Simulation summary

formula, system, theory, remark, "molecular adsorption energy, E(surface + molecule) − E(surface) − E(molecule) [eV]"
a-SiO2 slab with 4.1 surface OH per nm², "butylphosphonic acid adsorbed, 1.45 nm² cell", HSE06-D3(BJ)//r2SCAN+rVV10, not checked against measurements; one patch of a glass that a learned potential made; the slab has a lower form, -1.70